Calculated properties

Q: What does SevenNet-l3i5 (machine-learned potential) give for In₆Al₃GaP₁₀ (#6)?
A: The mixing energy relative to In₃Al₂P₅ and In₃Ga₂P₅ in the R3m structure is -0.683 meV per atom.